When the reaction Si-O + NH3 → Si-NH2 + H-O of one molecule with one Si-O bond in densified non-crystalline SiO2 (at the bond giving the lowest saddle point located) is calculated with r2SCAN on r2SCAN+rVV10 geometries (remark: barely checked against measurements; the glass is a bond-switching model; probably about 0.2 eV too low, to judge by coupled cluster on molecules), the activation barrier (from the molecule's lowest state beside the bond) is 0.87 eV.